Computed values

| Formula | Case | Method | Remark | Result |
|---|---|---|---|---|
| a-InGaZnO4 cooled at a rate of 270 × 10¹² K/s | Zn atom (bonded to 5 O; 3.64 Å from the defect) at interstitial H (charge -1; as H on metal; nearest metals Zn at 1.7 Å, In at 1.8 Å, Ga at 2.5 Å, Zn at 3.3 Å and Zn at 3.3 Å) | r2SCAN | not checked against measurements; a learned potential made the glass; usually not the lowest form at this charge; without the cell's charged background, about 0.2 eV higher per unit of positive charge; with the core hole its sign may differ | Zn 1s XPS binding energy shift (initial-state approximation) referenced to the mean of all Zn sites in the defect-free film -0.14 eV; initial-state Zn 1s core-level binding energy shift relative to the same atom in the defect-free structure -0.01 eV |
| amorphous Ga-Zn oxide (Ga:Zn = 1:5) | Zn atom (neighbours O at 1.95, 1.96, 2.06, 2.12 and 2.31 Å; nearest metal Zn at 2.87 Å), defect-free, quenched sample 2 | r2SCAN | not checked against measurements; a learned potential made the glass | Zn 1s XPS binding energy shift (initial-state approximation) referenced to the mean of all Zn sites in the defect-free film -0.17 eV |